| Crystal | System | Functional | Remark | ΔrS(298 K, 1 bar) [J/(mol K)] | ΔZPVE from reactants to products [kJ/mol] |
|---|---|---|---|---|---|
| gas-phase ligand-exchange reaction Co(CH2CHCH2)(CO)3 + AlH3 → CoH(CO)3 + AlH2(CH2CHCH2) | - | ωB97X-D3(BJ) | - | 45.2 | -0.5 |
| the gas-phase insertion HfCl4 + SiH2 → Hf(SiH2Cl)Cl3 | - | ωB97X-D3(BJ) | the bond is only partly broken in the product | -141.6 | 14.7 |
| vapor-phase conversion of Rh(CH2CHCH2)(CO) into Rh(CH2CHCH2)(C2H5)I(CO) via CH3CH2I oxidative addition | - | ωB97X-D3(BJ) | - | -182.5 | 5.9 |
| abstraction reaction MoO2Br2 + CH3 → MoO2Br + CH3Br in the gas phase | - | ωB97X-D3(BJ) | - | 24.0 | 15.5 |
| gas-phase ligand-exchange reaction Zn(C2H5)2 + Al(CH3)3 → Zn(C2H5)(CH3) + Al(C2H5)(CH3)2 | - | ωB97X-D3(BJ) | - | 13.0 | 0.1 |
| gas-phase protolysis ScCp3 + HI → ScCp2I + CpH | - | ωB97X-D3(BJ) | - | 54.4 | 10.2 |
| gas-phase abstraction Cu(acac)2 + CH3 → Cu(CH3C(O)CHC(CH2)O)(acac) + CH4 | acac: acetylacetonate | ωB97X-D3(BJ) | - | 2.5 | 5.0 |
| gas-phase reaction Si(CH3)3(OCH3) + Si(O)(OSiH3)2 → Si(CH3)3(OSi(OCH3)(OSiH3)2) | second reactant: a molecular model of a silanone, which is an Si=O; surface modeled: silica | ωB97X-D3(BJ) | - | -174.8 | 7.2 |
| gas-phase protolysis Rh(acac)(cod) + CH3OH → Rh(CH3O)(cod) + Hacac | Hacac: acetylacetone (enol), acac: acetylacetonate, cod: 1,5-cyclooctadiene | ωB97X-D3(BJ) | - | 24.8 | -4.3 |
| the gas-phase abstraction Ga(CH3)3 + Cl → Ga(CH2)(CH3)2 + HCl | - | ωB97X-D3(BJ) | - | 28.8 | -15.2 |
| gas-phase ligand-exchange reaction SiCl(CH3)3 + BH3 → SiHCl(CH3)2 + BH2CH3 | - | ωB97X-D3(BJ) | - | 32.6 | 3.0 |
| the gas-phase protolysis BBr3 + N2H4 → BBr2NHNH2 + HBr | - | ωB97X-D3(BJ) | - | -7.9 | -7.9 |
| gas-phase reaction HfCpCl3 + Si(OCH3)(OSiH3)3 → Hf(OSi(OSiH3)3)CpCl2 + CH3Cl | second reactant: a molecular model of a methoxy group; surface modeled: silica | ωB97X-D3(BJ) | - | -48.9 | -3.2 |
| gas-phase abstraction Rh(acac)3 + OH → Rh(CH3C(O)CHC(CH2)O)(acac)2 + H2O | acac: acetylacetonate | ωB97X-D3(BJ) | - | 16.8 | -1.4 |
| the gas-phase reaction NH3 + Si(OCH3)(OSiH3)3 → Si(OH)(OSiH3)3 + CH3NH2 | second reactant: a molecular model of a methoxy group; surface modeled: silica | ωB97X-D3(BJ) | - | 14.7 | 3.0 |
| gas-phase ligand exchange Ru(CH3)Cp(CO)2 + Si2H6 → RuHCp(CO)2 + CH3SiH2SiH3 | - | ωB97X-D3(BJ) | - | 19.8 | 1.1 |
| the gas-phase protolysis Ru(C2H5)Cp(CO)2 + HCl → RuCpCl(CO)2 + C2H6 | - | ωB97X-D3(BJ) | - | 10.9 | 9.1 |
| gas-phase ligand-exchange reaction SiH(CH3)3 + Al(CH3)3 → Si(CH3)4 + AlH(CH3)2 | - | ωB97X-D3(BJ) | - | -12.5 | -0.9 |
| gas-phase ligand-exchange reaction PtCl2(CO)2 + AlI3 → PtClI(CO)2 + AlClI2 | - | ωB97X-D3(BJ) | - | 15.6 | -0.5 |
| gas-phase ligand exchange WH2Cp2 + SiH2Cl2 → WHCp2Cl + SiH3Cl | - | ωB97X-D3(BJ) | - | -2.5 | -0.1 |
| gas-phase addition reaction of WO2Cl2 with Si2H6 giving WO(SiH3O)(SiH3)Cl2 | - | ωB97X-D3(BJ) | - | -150.3 | 8.6 |
| gas-phase ligand-exchange reaction NbF5 + Si2H6 → NbHF4 + SiH3SiH2F | - | ωB97X-D3(BJ) | - | 26.2 | 1.9 |
| the gas-phase ligand exchange Rh(C2H4)2Cp + AlCl3 → Rh(C2H4)2Cl + AlCpCl2 | - | ωB97X-D3(BJ) | - | 23.9 | -1.4 |
| gas-phase reaction MoOF4 + cyclo[NHSiH2NHSiH2] → MoO(cyclo[NSiH2NHSiH2])F3 + HF | second reactant: a molecular model of a silazane ring of two Si; surface modeled: silicon nitride | ωB97X-D3(BJ) | a structure keeps a stray imaginary mode | -12.3 | -6.3 |
| the gas-phase reaction HfCpCl3 + SiH3OH → Hf(OSiH3)Cl3 + CpH | second reactant: a molecular model of a lone silanol, in its smallest model; surface modeled: silica | ωB97X-D3(BJ) | - | 18.9 | -2.9 |
| abstraction reaction SiH2(CH3)2 + OH → SiH(CH3)2 + H2O in the gas phase | - | ωB97X-D3(BJ) | - | 15.8 | 8.5 |
| gas-phase ligand-exchange reaction TiI4 + SiCl4 → TiClI3 + SiCl3I | - | ωB97X-D3(BJ) | - | 30.0 | -0.5 |
| gas-phase reaction Al(CH3CH(CH3)O)(CH3)2 + cyclo[CH2SiH2CH2SiH2] → Al(CH2SiH2CH2SiH2CH3)(CH3CH(CH3)O)(CH3) | second reactant: a molecular model of a carbosilane ring of two Si; surface modeled: a low-k organosilicate | ωB97X-D3(BJ) | the new group bends back onto the metal, which a surface may not allow | -195.0 | 10.3 |
| the gas-phase abstraction Rh(C2H4)2(acac) + OH → Rh(CH3C(O)CHC(CH2)O)(C2H4)2 + H2O | acac: acetylacetonate | ωB97X-D3(BJ) | - | 7.5 | -1.3 |
| vapor-phase conversion of RhCl(CO) into RhH(SiHCl2)Cl(CO) via SiH2Cl2 oxidative addition | - | ωB97X-D3(BJ) | - | -160.0 | 5.1 |
| gas-phase ligand exchange Ru(EtCp)(dmpd) + Al(CH3)3 → Ru(EtCp)(CH3) + Al(dmpd)(CH3)2 | dmpd: 2,4-dimethylpentadienyl | ωB97X-D3(BJ) | - | 41.9 | -8.1 |
| gas-phase reaction HfCp2Cl2 + SiH3OH → Hf(OSiH3)Cp2Cl + HCl | second reactant: a molecular model of a lone silanol, in its smallest model; surface modeled: silica | ωB97X-D3(BJ) | - | -18.4 | -9.5 |